Calculated properties

- monoclinic Cu2ZnSiTeS3 [Cm], Si vacancy (VSi): r²SCAN with HSE06 band edges (remark: further charges may be stable) full width at half maximum of the emission band at 300 K for electron capture at charge +1 0.38 eV